{"compound": "Ba2Pt4CuGe3", "space_group": "P-4m2, tetragonal", "system": "using the Ba2Au4CuGe3 cell parameters", "method": "r²SCAN", "density of states within about 0.2 eV of the Fermi level [states/eV per atom]": 0.537}
{"compound": "Mg4Zn3CdSe8", "space_group": "C2, monoclinic", "system": "+1.5% uniaxial deformation along [001]", "method": "r²SCAN", "volume [Å³/atom]": 25}
{"compound": "Pd4Cu5", "space_group": "I4/mmm, tetragonal", "method": "MACE-MPA-0 (machine-learned potential)", "volume [Å³/atom]": 14}
{"compound": "RbAgSiCl6", "space_group": "P312, trigonal", "method": "HSE", "theoretical band gap [eV]": 4.3}
{"compound": "Sc2Ge2Te7", "space_group": "C2/m, monoclinic", "method": "r²SCAN", "density [g/cm³]": 4.860, "mean distance to the nearest neighbour [Å]": 2.670, "lattice constant a [Å]": 9.717, "lattice constant b [Å]": 12.00, "lattice constant c [Å]": 6.757, "β of the conventional cell [°]": 101.9}
{"compound": "IrNiSi", "space_group": "P4/nmm, tetragonal", "method": "RPA@r²SCAN", "formation energy [eV/atom]": -0.4}
{"compound": "BaTa2O6", "space_group": "C2/m, monoclinic", "method": "HSE", "theoretical smallest direct gap [eV]": 5.681, "hole mass (harmonic mean over directions) [m_e]": 1.280, "experiment": "BaTa2O6 (tetragonal, P4/mbm): band gap = 3.8 eV"}
{"compound": "TiSn3S7Se", "space_group": "R3m", "method": "GGA-PBEsol", "formation energy [eV/atom]": -0.6}
{"compound": "Cs3RbOI2", "space_group": "Immm, orthorhombic", "method": "GGA-PBEsol", "volume [Å³/atom]": 43}
{"compound": "GeTeSe", "space_group": "P-3m1, trigonal", "method": "HSE", "remark": "doubtful: it includes the strain energy of another functional's geometry", "formation energy [eV/atom]": 0.0}
{"compound": "Sr2PtAg", "space_group": "R3m, rhombohedral", "method": "HSE", "density of states within about 0.2 eV of the Fermi level [states/eV per atom]": 0.573}
{"compound": "Na2LiSbSe4", "space_group": "I-4, tetragonal", "method": "mBJ", "onset of strong absorption (10 per μm) [eV]": 2.741, "reflectance at 589 nm [%]": 17.22, "refractive index at 589 nm": 2.418, "extinction coefficient at 589 nm": 0.000, "refractive index at 193 nm": 1.278, "extinction coefficient at 193 nm": 0.411}